- MgO, N(O)-Ti(Mg) associate, charge +1, atom: O with 1 Ti at 2.04 Å and 5 Mg at 2.12 to 2.20 Å, 2.0 Å from the defect: DFT-r2SCAN ground-state Bader charge of O -1.56 e, O Bader charge variation ΔQ with respect to the perfect lattice 0.11 e
- bare β-Ga2O3(010), surface O atom (bonded to H and 2 Ga; level with the adsorbate-free surface's top heavy atom) beside reacted HBr (split into Br (on Ga) and H (on O)), coverage 0.73 per nm²: r2SCAN on r2SCAN+rVV10 geometries (remark: the surface is metastable, as it has a lower form; other products may be lower) Bader charge on O in the ground state -1.29 e, atoms-in-molecules (AIM) charge on O with the core vacancy present and its charge counted -0.81 e
- alpha-Al₂O₃, La(Al)-Cuᵢ associate, charge state +1: DFT-r2SCAN O Bader charge averaged over 3 atoms located 5.0 Å from the center of the defect -1.67 e
- α-quartz GeO₂ [P3₁21, no. 152], P(Ge)-V(Ge) associate, charge state -1: DFT-r2SCAN Bader charge of one O atom 4.0 Å from the defect center -1.42 e, Bader charge of one O atom 4.1 Å from the defect center -1.25 e, Bader charge of one Ge atom 4.1 Å from the defect center 2.56 e, Bader charge of one Ge atom 4.6 Å from the defect center 2.53 e, Bader charge of one O atom 4.7 Å from the defect center -1.28 e, Bader charge of one Ge atom 5.0 Å from the defect center 2.52 e
- RuO₂ [P4₂/mnm, no. 136], rutile prototype, Strukturbericht C4: DFT-r2SCAN O Bader charge in its ORu_3 coordination unit -0.92 e, Ru Bader charge in its RuO_6 coordination unit 1.84 e
- hydroxylated monoclinic HfO₂(001) surface (7.6 bridging OH/nm²), surface O atom (bonded to 2 Hf, and to B of the adsorbate; 0.2 Å below the adsorbate-free surface's top heavy atom) beside reacted B2H6 (rearranged), at a coverage of 0.95/nm²: r2SCAN on r2SCAN+rVV10 geometries (remark: other products may be lower) Bader charge on O in the ground state -1.43 e, atoms-in-molecules (AIM) charge on O with the core vacancy present and its charge counted -0.86 e
- cubic In₂O₃, Ga(In)-V(In) associate, charge -1, on the In site with 6 O at 2.13 to 2.23 Å, atom: O with 1 O at 1.50 Å and 2 In at 2.26 to 2.29 Å, 1.9 Å from the defect: DFT-r2SCAN ground-state Bader charge of O -0.68 e, O Bader charge variation ΔQ with respect to the perfect lattice 0.61 e
- TaN(001)–amorphous Al₂O₃–TaN(001) junction with O added at an areal density of 4.8 nm⁻², O atom (bonded to 1 Si at 1.72 Å and 2 Al at 1.84 Å; bonded to the added Si; 3.9 Å into the amorphous Al2O3 from the electrode's outer plane) at Si on Al's site (2.9 Å into the amorphous Al2O3 from the electrode's outer plane) in a stack: DFT-r2SCAN (remark: one small model of the interface; the stack has a lower, rebuilt form) Bader charge on O in the ground state -1.73 e, occupancy gain of the atom carrying the core hole (states within about ±1 eV of EF) 0.00
- hydroxylated monoclinic ZrO2(001), with 7.5 bridging OH per nm², surface O atom (bonded to 2 Zr, and to Al of the adsorbate; 0.6 Å below the adsorbate-free surface's top heavy atom) beside the adsorbed product of the step O-H* + AlCl3 → O-AlCl2* + HCl, coverage 0.93 per nm²: r2SCAN on r2SCAN+rVV10 geometries (remark: the product may have lower forms) Bader charge on O in the ground state -1.45 e, atoms-in-molecules (AIM) charge on O with the core vacancy present and its charge counted -0.87 e
- fluorinated bixbyite Y2O3(111), with 3.1 bridging F per nm², surface O atom (bonded to H and 3 Y; 0.5 Å below the adsorbate-free surface's top heavy atom) beside reacted acetic acid (split into C2H3O2 (on Y) and H (on O)), coverage 0.52 per nm²: r2SCAN on r2SCAN+rVV10 geometries (remark: other products may be lower) Bader charge on O in the ground state -1.41 e, atoms-in-molecules (AIM) charge on O with the core vacancy present and its charge counted -1.01 e
- OH/H-terminated Si₀.₅Ge₀.₅(100) (OH on Si and H on Ge of each dimer, alternating sides along the row), surface O atom (bonded to Si, and to Al of the adsorbate; level with the adsorbate-free surface's top heavy atom) beside the adsorbed product of the step O-H* + AlMe3 → O-AlMe2* + CH4, at a coverage of 0.82/nm²: r2SCAN on r2SCAN+rVV10 geometries (remark: one random arrangement of the alloy; the product may have lower forms) Bader charge on O in the ground state -1.64 e, atoms-in-molecules (AIM) charge on O with the core vacancy present and its charge counted -0.94 e
- Mo(110)/a-Al₂O₃/Mo(110) MIM structure with 6.2 added oxygen atoms per nm², O atom (bonded to 1 Al at 1.76 Å and 2 Mo at 2.06 to 2.10 Å; 3.6 Å from the defect's centre; 1.9 Å into the amorphous Al2O3 from the electrode's outer plane) at interstitial C (in the electrode's outer plane) in a stack: DFT-r2SCAN (remark: one small model of the interface; the stack has a lower, rebuilt form; includes a wider rearrangement of the stack) Bader charge on O in the ground state -1.39 e, occupancy gain of the atom carrying the core hole (states within about ±1 eV of EF) -0.03